Simulation summary

compound; space group; system; lab value; functional; remark; result
ZrSn2O6; P-31m; -; -; DD-RSH-CAM; -; calculated band gap 6.31 eV
MgCdZnO3; Cm; -; -; HSE06; doubtful; harmonic mean of the directional hole effective masses 0.858 m_e
Rb2Pb2STe2; C2/m; -; -; PBEsol; doubtful; ε_s 16.2
Al5As4Sb; I-4m2; -; -; PBEsol; -; lowest optical phonon frequency at Γ (imaginary shown as negative) 57.44 cm-1
Hf5BN4; I4/m; under an applied pressure of 3 GPa; -; vdW-DF3-opt1; -; volume 11.8 Å3/atom
Sn3PbSi2; Imm2; +3.6% equibiaxial strain in (100), other strain components zero; -; PBEsol+D3; -; average DOS within approximately ±0.2 eV of the Fermi level 0.160 states/eV per atom
Ni2Al; Cmc2_1; -; -; MACE-MPA-0 (machine-learned potential); -; volume 12.0 Å3/atom
Ge5Si2C; P3m1; -0.75% uniaxial strain along [11-20]; -; r2SCAN; -; "average DOS within approximately ±0.2 eV of the Fermi level 0.062 states/eV per atom; total energy per atom referenced to zero strain 0.488 meV per atom; longitudinal stress in uniaxial tension (+) or compression (−) -1.091 GPa"
AuHg2InTe4; I-42m; -; -; PBEsol; without LO-TO splitting; ω_max(Γ) 161 cm-1
RuPd2NiGe2; P-4m2; +1% strain applied along the [001] axis; -; PBEsol; -; "average DOS within approximately ±0.2 eV of the Fermi level 0.788 states/eV per atom; total energy per atom referenced to zero strain 0.722 meV per atom; longitudinal stress in uniaxial tension (+) or compression (−) 1.606 GPa"
BaSrZr2O6; Imm2; -; -; HISS; -; calculated band gap 5.87 eV
C15 TaV2; Fd-3m; -; bulk modulus 194 GPa (C15, 298 K); r2SCAN; -; bulk modulus K 208 GPa